Computed values

## Co2InAg3Cu4 [Amm2]
DFT (PBEsol) results
average distance from In to its 12 nearest neighbors: 2.829 Å

## ordered Al0.625In0.375 [Amm2]
DFT (PBEsol) results
average distance from In to its 12 nearest neighbors: 3.183 Å

## MgIn2Y3Zn3 [Amm2]
r2SCAN meta-GGA results
average distance from In to its 12 nearest neighbors: 3.148 Å

## In2Ag3Au4 [C2/m]
r2SCAN meta-GGA results
average distance from In to its 12 nearest neighbors: 2.963 Å

## Ag8In2Ga [C2/m]
r2SCAN meta-GGA results
average distance from In to its 12 nearest neighbors: 2.972 Å
average distance from Ga to its 12 nearest neighbors: 2.900 Å